PET-OMat-S (machine-learned potential) gives monoclinic Cu6 Sn1 Sr2 (C2/m, No. 12) a lowest optical phonon at the zone centre (negative if imaginary) of 68.23 cm⁻¹.
DFT-PBEsol predicts that tetragonal At2 Cl2 Cs2 Pb1 (I4/mmm, No. 139) has a lowest optical phonon at the zone centre (negative if imaginary) of 19.27 cm⁻¹, a mean electronic relative permittivity of 4.194 and a long-wavelength refractive index (mean over directions) of 2.048.